First-principles data

We ran r²SCAN on a Ge dangling bond (backed by two Si and one Ge) near the interface of SiO2 on relaxed Si0.25Ge0.75(001) (0.9 Å into the Si0.25Ge0.75 from interface 1, total charge +1, reaction: Ge-H + H on an anion → bare Ge + H2) (remark: one path at one site in one model; the reactants have a lower arrangement; the same calculation in HSE06 missed its lab check) and found that its initial-state energy relative to an isolated neutral dangling bond, gas-phase H₂ and a hole at the valence-band maximum of Si₀.₂₅Ge₀.₇₅ is 0.84 eV.